DFT results

compound, symmetry, case, method, remark, result
MgCu2SnSe4, "Pmn21, no. 31", -, HISS+SOC, -, computed smallest direct gap 1.390 eV
ZrTa2Ir2Ga2, R-3m, -, r²SCAN, -, lattice parameter along the a axis 4.322 Å; c-axis length 23.59 Å; crystal density 12.75 g/cm3; mean nearest-neighbour distance 2.647 Å; minimum interatomic distance 2.599 Å
Mg2CrRh5B2, "P4/mbm, no. 127", "C_B, 1 in 8", r²SCAN+rVV10, not the ground state; doubtful: it includes the strain energy of another functional's geometry, substitutional energy 1.8 eV
TiV2Ir, "F-43m, no. 216", "neutral Ti_V (next to 4 Ti and 4 V), 32-atom cell, from the pure elements", r²SCAN, -, energy of formation 0.2 eV
SrCa2Zn2Si2, "R-3m, no. 166", "(11-20) surface, 10.4 Å film", GGA-PBEsol, -, work function 3.4 eV
PtGaAl4, "I41/amd, no. 141", "(110) surface, 8.4 Å film", GGA-PBEsol, -, computed bandgap 0.0 eV
VPt12Pd3, "P4/mmm, no. 123", -, TASK, -, electronic DOS in a window of about ±0.4 eV centered on the Fermi energy 1.264 states/eV per atom
Pd5InGe, "P4/mmm, no. 123", "neutral Pd_In, 28-atom cell, from the pure elements", HSE, doubtful: it includes the strain energy of another functional's geometry, energy of formation 2.4 eV
Hf2Ta2TeS3Se4, "Cm, no. 8", -, r²SCAN+D3(BJ), -, electronic DOS in a window of about ±0.4 eV centered on the Fermi energy 0.370 states/eV per atom; mixing energy relative to HfTaS2Se2 and HfTaTe2Se2 in the P2/m structure 5.727 meV atom⁻¹
Ti4CoSn, "P4/mcc, no. 124", "(101) surface, 6.0 Å film", r²SCAN, -, E_surf 1.6 J/m²
TaW2Mo, "Fm-3m, no. 225", "(110) surface, 6.7 Å film", SOGGA, -, work function 4.8 eV
potassium ditungstate, "P21/c, no. 14", "(010) surface, 6.9 Å film", HSE12s, -, computed smallest direct gap 4.668 eV
In8Te2Se3S3, -, sheet, HSEsol, doubtful, conduction band minimum below the vacuum level 4.1 eV
RbNaSe, "P4/nmm, no. 129", "neutral Se_i, 24-atom cell", r²SCAN, -, max. displacement of host atoms 1.192 Å
Sr2LuBiO6, C2/m, "Cd substituting for Lu, 1 in 4", r²SCAN, -, net magnetic moment of the simulation cell (spin only) 0.976 μB; maximum site-projected spin moment 0.109 μB
Mg4La2PtAg, Amm2, "(010) surface, 11.0 Å film", rMGGAC, -, computed bandgap 0.0 eV
AgCu2Al2, "P4/mbm, no. 127", "(100) surface, 10.7 Å film", HSE, -, electronic DOS in a window of about ±0.2 eV centered on the Fermi energy 0.150 states/eV per atom
CoSn4, "Ccce, no. 68", "(010) surface, 5.7 Å film", vdW-DF3-opt1, doubtful, electronic DOS in a window of about ±0.2 eV centered on the Fermi energy 0.635 states/eV per atom
La2Cu2P3, "P-1, no. 2", "neutral Vac_La (10-fold site), 28-atom cell, from the pure elements", PET-OMat-S (machine-learned potential), -, energy of formation 4.6 eV
La3Ni2N3P2, I4/mmm, -, HSE, -, electronic DOS in a window of about ±0.2 eV centered on the Fermi energy 0.256 states/eV per atom
Heusler TiFe2Al, -, "(110) surface, 8.1 Å film", GGA-PBEsol, -, E_surf 2.7 J/m²
PtAuBi2, R-3m, "(11-20) surface, 8.0 Å film", HLE17, -, electronic DOS in a window of about ±0.2 eV centered on the Fermi energy 0.543 states/eV per atom
ZrTiI4, -, "neutral Vac_Zr in a sheet, 36-atom cell", r²SCAN, -, distance between the outermost atomic planes 4.361 Å; mean radial shift ⟨Δr⟩ of the defect's first neighbours (negative if inward) -0.016 Å; max. displacement of host atoms 0.436 Å
Rb2VCl4Br2, I4/mmm, -, GGA-PBEsol, -, softest optical mode frequency at q = 0 (negative if unstable) 30.02 cm-1